DFT results

Within DFT-LDA, Sr2FePtSn6 (Amm2) (remark: doubtful: it includes the strain energy of another functional's geometry) is found to have an energy of mixing from SrFeSn3 and SrPtSn3 in the I4mm structure of -8.484 meV/atom.